| Compound | Symmetry | System | Theory | Result |
|---|---|---|---|---|
| Hf2ZrC3 | Cmcm | (001)-plane biaxial strain: -0.8% | LDA | DOS near EF (about ±0.4 eV) 0.144 states/eV per atom |
| Pt2Ni2GeSi3 | Pm | - | PET-OMat-S (machine-learned potential) | compression modulus 157 GPa |